Computed values

compound, symmetry, theory, result
Cs₂Se₃Sn, C2/m, r²SCAN+rVV10, hole effective mass along the b axis 0.87 m₀; mh* (16° from c) 3.4 m₀; hole mass 16° off the bc-plane normal 6.1 m₀
K3NdAc2Se6, C2/m, r²SCAN+rVV10, distance between the nearest neodymium and selenium atoms 2.99 Å; distance between the nearest actinium and selenium atoms 3.09 Å; distance between the nearest potassium and selenium atoms 3.30 Å
F₄GeSr, P4/nmm, r²SCAN+rVV10 shifted to the HSE06 gap, n(E ⊥ c) at 589 nm 1.75; refractive index at 589 nm for light polarized along c 1.66
LiNaS₄W, Cmcm, r²SCAN+rVV10, distance between the nearest tungsten and sulfur atoms 2.18 Å; distance between the nearest lithium and sulfur atoms 2.46 Å; distance between the nearest sodium and sulfur atoms 2.83 Å